[r²SCAN] pristine Pt(111), one impact of a neutral 14.3 eV Xe atom, polar angle of incidence 45°, impact parameters of 1.09 Å and 1.00 Å with respect to two first-layer Pt atoms, surface temperature 0 K, evaluated when the force on the projectile peaks (remark: not checked against measurements; one trajectory, not a mean): potential energy relative to the slab at rest and the projectile at infinity = 6.16 eV
[r²SCAN+rVV10 on r²SCAN geometries] pristine W(110), one impact of a neutral 50 eV Ar atom, incident along the normal, on a line that passes 0.87 Å from W at the top and 0.84 Å from W 2.1 Å below the top, slab at 0 K, at the moment of the greatest force on the projectile (remark: not checked against measurements; one trajectory, not a mean): potential energy relative to the slab at rest and the projectile at infinity = 29.10 eV
[RPBE on r²SCAN geometries] C(0001) (graphite), one impact of a neutral 14 eV Ar atom, polar angle of incidence 45°, impact parameters of 1.42 Å and 0.43 Å with respect to two first-layer C atoms, surface temperature 0 K, evaluated when the force on the projectile peaks (remark: not checked against measurements; one trajectory, not a mean): potential energy relative to the slab at rest and the projectile at infinity = 4.65 eV
[r²SCAN] clean Si(100) (p(2×2), buckled dimers), one impact of a neutral 50 eV Ar atom, incident at 75° from the normal, on a line that passes 1.56 Å from Si at the top and 1.55 Å from Si 0.7 Å below the top, slab at 0 K, at the moment of the greatest force on the projectile (remark: not checked against measurements; one trajectory, not a mean): potential energy relative to the slab at rest and the projectile at infinity = 4.23 eV
[PBEsol on r²SCAN geometries] bare monoclinic HfO2(-111) slab, one impact of a neutral 25 eV Ar atom, incident along the normal, aimed at a point 0.1 Å from the middle of the widest gap between the top atoms, on a line that passes 0.30 Å from O 2.0 Å below the top and 1.78 Å from Hf 1.5 Å below the top, slab at 0 K, at the moment of the greatest force on the projectile (remark: not checked against measurements; one trajectory, not a mean): potential energy relative to the slab at rest and the projectile at infinity = 12.93 eV